{"compound": "C4H8N2Se4", "space_group": "C2/m, no. 12", "method": "r2SCAN+D3(BJ)", "lowest optical phonon at the zone centre (negative if imaginary) [cm⁻¹]": 18.28}
{"compound": "UAuP2", "space_group": "I4/mmm, no. 139", "method": "PET-OMat-S (machine-learned potential)", "lowest optical phonon at the zone centre (negative if imaginary) [cm⁻¹]": 14.30}
{"compound": "Al5N3O3", "space_group": "Pmm2, no. 25", "method": "GGA-PBEsol", "lowest optical phonon at the zone centre (negative if imaginary) [cm⁻¹]": 110.0}
{"compound": "MoGa12", "space_group": "Im-3, no. 204", "method": "PET-OMat-S (machine-learned potential)", "lowest optical phonon at the zone centre (negative if imaginary) [cm⁻¹]": 24.92}
{"compound": "Ta3Cu5", "space_group": "Cmmm, no. 65", "method": "PET-OMat-S (machine-learned potential)", "remark": "doubtful: it relaxed to a cell whose proportions differ from the given one's by over 8%", "lowest optical phonon at the zone centre (negative if imaginary) [cm⁻¹]": 26.84}
{"compound": "Nb2MoSiGe5", "space_group": "C2, no. 5", "method": "GGA-PBEsol", "lowest optical phonon at the zone centre (negative if imaginary) [cm⁻¹]": 111.2}
{"compound": "C6H22Br4N2Sn", "space_group": "P-1, no. 2", "system": "at p = 4 GPa", "method": "r2SCAN+D3(BJ)", "lowest optical phonon at the zone centre (negative if imaginary) [cm⁻¹]": 42.45}
{"compound": "SiO2", "space_group": "P21/c", "system": "-3% biaxial strain in the (001) plane", "method": "GGA-PBEsol", "lowest optical phonon at the zone centre (negative if imaginary) [cm⁻¹]": 25.79, "mean electronic relative permittivity": 2.187, "long-wavelength refractive index (mean over directions)": 1.479, "measured": "unstrained SiO2 (amorphous): electronic permittivity = 2.25; unstrained SiO2 (quartz, P3121): refractive index = 1.54 (rounded)"}